Calculated properties

LDA on r2SCAN+rVV10 geometries run on free-standing (101) slab of polar orthorhombic (Pca21) HfO2 with 4 cation layers, polar axis c, with 3 H2O taken up on each face and 1 × (H⁺ taken off on the positive face and H⁺ added on the negative face) per 36 Å² cell (remark: not checked against measurements; the bare film is only metastable) finished: reaction energy per cell of the bare film taking up H2O (negative when exothermic) = -11.243 eV